First-principles data

formula	space group	system	functional	remark	result
sublimation Ga2(C7H8NO)2(Me)4(s) → Ga2(C7H8NO)2(Me)4(g) (C7H8NO has SMILES CC([O-])c1ccccn1)	-	crystalline molecular solid, P2/c symmetry, primitive-cell Z = 2	r²SCAN+rVV10//rev-vdW-DF2	the same calculation in rev-vdW-DF2 missed its lab check on differences between like compounds	E_sub (no ZPE or thermal corrections) 159.0 kJ mol⁻¹; subl. enthalpy (298 K, ΔE_static − 2RT approximation) 154.1 kJ mol⁻¹
Si(110) slab with one H adsorbed on each Si atom of the top layer	-	B2H6 adsorbed, surface cell area 1.25 nm²	transition-state theory on ωB97M-V//r²SCAN+rVV10	not checked against measurements	log10 of the molecular desorption rate constant in s⁻¹ at 150 °C 12.8
Al2Cu	I4/mcm	N_i-O_i defect pair, theta-phase crystal structure, 96 atomic sites per supercell	PBEsol on rescaled r²SCAN geometries	not checked against measurements; only an order of magnitude, with no vibrational entropy	log₁₀ K_pair at 100 °C (dilute-limit equilibrium ratio of pair concentration to the product of isolated-solute concentrations, all per host atom) 3.2; log₁₀ K_pair at 400 °C (dilute-limit equilibrium ratio of pair concentration to the product of isolated-solute concentrations, all per host atom) 2.1
substitutional C on the B site (C_B) in freestanding monolayer h-BN	-	-	rev-vdW-DF2	the conduction band edge is a weakly bound state; such values missed their lab check	transition level ε(+1/0) measured down from the CBM 2.12 eV
amorphous SiO2 with a surface OH density of 4.1 nm⁻²	-	reaction O-H* + SiH2Me2 → O-SiHMe2* + H2 (first ligand exchange), cell area 1.45 nm²	r²SCAN+rVV10	one patch of a glass that a learned potential made; charges from the smooth valence density	transition-state Bader charge of the reacting silicon atom 2.80 e
one platinum atom incorporated substitutionally on the titanium sublattice 1.0 Å beneath the C49-TiSi2(021) surface terminated by silicon	-	axes a < c < b	rev-vdW-DF2	the real surface would probably be partly covered by its own adatoms	perpendicular height of platinum measured from the outermost atoms of the clean surface -1.35 angstrom; off-site displacement of Pt 0.47 angstrom; nearest Pt–Si separation 2.41 angstrom; QTAIM charge of Pt -1.35 e; largest host-lattice atomic displacement u_max 0.47 angstrom
vapor-phase abstraction reaction of SiH3N(CH3)2 with chlorine atoms producing SiH3N(CH2)(CH3) and HCl	-	-	ωB97X-D3(BJ)	-	ΔS of reaction at 1 bar and 298 K 33.5 J/(mol K); change in zero-point energy on reaction -18.7 kJ mol⁻¹
low-density non-crystalline InGaZnO4 (mass density 5.24 g/cm³)	-	H atom (neighbours Zn at 1.62 Å (which has 4 O), In at 2.23 Å (4 O); nearest O at 2.76 and 2.97 Å) at an O vacancy holding one H (charge 0; as H on metal; the missing O was bonded to 1 In, 1 Ga and 1 Zn; nearest metals Zn at 1.9 Å, In at 2.3 Å, Ga at 3.2 Å, In at 3.7 Å and In at 3.8 Å)	DFT (r2SCAN)	a learned potential made the glass; it may ionize in a larger cell; this form is never the stable one in HSE06	s-like net spin within the atom's PAW radius 0.007 electrons
TiN(111), with a full layer of O in the places of the next N, and H on one O in three	-	C atom (in C6H16N, which has no bond to the surface; bonded to 2 H, N and C; one of 3 alike) of reacted NEt3 (turned into C6H16N (with H from the slab, with no bond to the surface)), coverage 1.08 per nm²	RPBE ΔSCF on r²SCAN+rVV10 geometries	its lab check passed, but had no case like this; an idealized termination; other products may be lower; the hole is probably overscreened in this small cell; a charge-transfer final state, so the main line may lie higher	C 1s core-level binding energy relative to E_F (calibrated against one experimental peak) 287.71 eV
N2H4 on F-precovered Mo(110) (10.7 F/nm²)	-	supercell area of 1.12 nm²	optB88-vdW//rev-vdW-DF2	the same calculation in rev-vdW-DF2 missed its lab check on clean surfaces; the layer has a lower arrangement that the search missed	E_ads (negative if bound) -2.18 eV; shift in adsorption energy vs. the clean surface (positive if weaker) -0.47 eV
the gas-phase reaction GaMe2(OEt) → GaHMe2 + MeCHO	-	-	r²SCAN-D4//PBE0-D3(BJ)	not checked against measurements	enthalpy change of the reaction at 298 K 135.5 kJ mol⁻¹
surface step CH3OH* + O* → CH3O* + OH* on an Ru(0001) slab carrying 11.8 preadsorbed O atoms per nm²	-	supercell area of 1.02 nm²	rev-vdW-DF2	-	O-H bond length in the transition state (breaking bond) 1.20 angstrom; length of the forming H-O bond in the transition state 1.21 angstrom; magnitude of the TS imaginary frequency with the slab atoms held fixed 767 cm^-1; net Bader charge of the adsorbate at the transition state -0.73 e; ZPE correction to the forward barrier -0.13 eV